Computed values

Crystal, System, Method, Remark, Bader charge of the attacked Si [e], Bader charge of the leaving Si [e], Bader charge of the molecule's S [e], Bader charge of the transferred H [e]
"a-SiC:H (42 at.% H, Si40C44H60)", "reaction Si-Si + H2S → Si-SH + H-Si of one molecule with one Si-Si bond, at one 2.4 Å bond picked for a low transition state, with the attacked Si bonded to 3 C and 1 Si, and the leaving Si to 3 C and 1 Si at angles of 96°, 101° and 118° to the bond, at the transition state", r2SCAN+rVV10, the glass is a bond-switching model; other bonds change too, 2.62, 2.39, -0.41, -0.53